{"formula": "ordered Hf0.25Zr0.75O2", "sg": "I-42m, #121", "xc": "MS0", "ΔE_mix vs. P42/nmc HfO2 and P42/nmc ZrO2 [meV per atom]": 0.766}